First-principles data

r²SCAN+SOC predicts that a (100) slab of Ru₃W (I4/mmm) (7.6-Å-thick slab) has an average DOS within approximately ±0.2 eV of the Fermi level of 1.042 states/eV per atom.
r²SCAN-L predicts that a (110) slab of NbRhRuSc (F4̄3m) (11.2-Å-thick slab) (remark: doubtful: it includes the strain energy of another functional's geometry) has a surface formation energy of 1.67 J/m^2.
TASK gives CdCl₂SSn (Cmcm) a calculated Eg (direct) of 3.741 eV.
BEEF-vdW predicts that the (100) surface of KNaMoO2F4 (P4/nmm) (12.0 Å film) (remark: doubtful: the cells may differ in a second way, such as a distortion that only some of them made, so their differences needn't come from the stated change) has an electron affinity (EA) of 4.30 eV.
r²SCAN predicts that a (110) slab of N₅TiZr₄ (I4/m) (5.0-Å-thick slab) has an average DOS within approximately ±0.2 eV of the Fermi level of 0.430 states/eV per atom.
r²SCAN+SOC gives Pt-site Zn (site 1 of 7) in Al₅Pt₁₁ (P2/m) (1 in every 22 substituted) (remark: doubtful: it includes the strain energy of another functional's geometry) a ΔE_sub of -0.57 eV.
HISS predicts that a (100) slab of TaTi₃W₄ (Cmm2) (7.9-Å-thick slab) (remark: doubtful: it includes the strain energy of another functional's geometry) has a surface formation energy of 3.11 J/m^2.
HSE06 predicts that HgS (Pmn2₁) has a calculated E_gap of 1.30 eV. In the lab, HgS (P3121) shows a band gap of 2.1 eV (red form).